At the r2SCAN+U, at 300 K with vibrations level, Ca₈PbCu₇F₃₂ [Cmmm] shows a r2SCAN+U volume at 300 K including vibrational effects of 13.17 Å^3/atom.
According to r2SCAN+U, at 300 K with vibrations, SrCa₃Mn₈O₁₆ [Pm] has a r2SCAN+U volume at 300 K including vibrational effects of 11.20 Å^3/atom.